First-principles data

crystal & symmetry & theory & result & expt. \\
\hline
orthorhombic CuI & Cmcm, #63 & hybrid DFT (HSE06) & calculated E$_{g}$ 2.21 eV & CuI (F-43m): band gap = 3.1 eV (approximate value) \\
Ti2NH2 & P-3m1 & DFT (r2SCAN) & cell volume per atom 8.0 Å³ per atom & - \\